Computed values

Experimentally, unstrained CuSn (NiAs type, P63/mmc) has a = 4.198, c = 5.096 Å. We ran PBEsol on NiAs-type CuSn in No. 194 ((0001) biaxial strain, ε = -2.4%) and found that its a-axis lattice constant is 4.023 Å, its lattice parameter c is 5.060 Å, its volumetric mass density is 8.533 g/cm3, its mean distance to the closest neighbouring atom is 2.588 Å, its shortest Sn nearest-neighbour distance is 2.645 Å and its longest Sn–neighbour distance in the first coordination sphere is 2.645 Å.
Experimentally, ZrC (Fm-3m) has a = 4.689 Å (NaCl type) and a density of 6.6 g/cm³ (cubic, 293 K). When rock-salt ZrC in Fm-3m is calculated with PBEsol, the a-axis lattice constant is 4.672 Å, the volumetric mass density is 6.726 g/cm3 and the mean distance to the closest neighbouring atom is 2.336 Å.